Simulation summary

Formula; Symmetry; System; Functional; Remark; Isotropic hfcc a(³¹P) [MHz]; b(³¹P) (A∥ = a + 2b) [MHz]
zinc blende GaP; F-43m; P_i, charge 0, spin 1/2, about Cs symmetry, nucleus: P with 4 Ga at 2.32 to 2.36 Å, 3.79 Å from the atom with the most spin, mean of 2 alike; r2SCAN on HSE06 geometries; the isotropic part lacks core polarization; 51.2; 6.03
zinc-blende InP; F-43m; interstitial P, charge 0, spin 1/2, about Cs symmetry, nucleus: P with 4 In at 2.52 to 2.56 Å, 4.16 Å from the atom with the most spin, mean of 2 alike; r2SCAN on HSE06 geometries; the isotropic part lacks core polarization; 29.7; 4.07
alpha-quartz SiO2; P3_221; P_Si–P_Si center, charge +1, spin 1/2, about C1 symmetry, nucleus: P with 4 O at 1.50 to 1.55 Å, part of the defect, 3.19 Å from the atom with the most spin; PBEsol on HSE06 geometries; "this charge is never the stable one; the isotropic part lacks core polarization; in a test radical the isotropic part was over 25% off the all-electron value"; 46.5; 8.02